Simulation summary

Crystal  Symmetry  System  Method  Result
Y$_3$ScSi$_4$O$_{14}$  P2, no. 3  -  r²SCAN  formation energy -3.49 eV per atom
AuSbS$_2$  C2/c, no. 15  temperature: 300  Boltzmann equation in PET-MAD, on a structure that the potential relaxed and DFT didn't  mean lattice thermal conductivity at 300 K by the Boltzmann equation in a learned potential 0.46 W/(m K); lattice thermal conductivity in its best direction at 300 K by the Boltzmann equation in a learned potential 0.71 W/(m K); lattice thermal conductivity in its worst direction at 300 K by the Boltzmann equation in a learned potential 0.33 W/(m K); ratio of the best direction's lattice thermal conductivity to the worst's at 300 K by the Boltzmann equation in a learned potential 2.13; mean lattice thermal conductivity with one isotope of each element at 300 K by the Boltzmann equation in a learned potential 0.46 W/(m K); mean width of the phonons, as a share of their frequency, at 300 K by the Boltzmann equation in a learned potential 3.40 %
KZn2GaSiAs2S2  P3m1, trigonal  temperature: 300  Boltzmann equation in PET-MAD, on a structure that the potential relaxed and DFT didn't  share of the lattice thermal conductivity that is tunnelling between modes at 300 K by the Boltzmann equation in a learned potential 1.49 %; share of the heat-carrying phonons' scattering that is by four-phonon collisions at 300 K by the Boltzmann equation in a learned potential 7.2 %; free path beyond which half of the heat is carried at 300 K by the Boltzmann equation in a learned potential 36.1 nm; lattice thermal conductivity along a at 300 K by the Boltzmann equation in a learned potential 8.97 W/(m K); lattice thermal conductivity along b at 300 K by the Boltzmann equation in a learned potential 8.97 W/(m K); lattice thermal conductivity along c at 300 K by the Boltzmann equation in a learned potential 3.27 W/(m K)
Ba$_3$WO$_6$  C2/c, no. 15  -  r2SCAN+U  net magnetic moment 0.00 μB per atom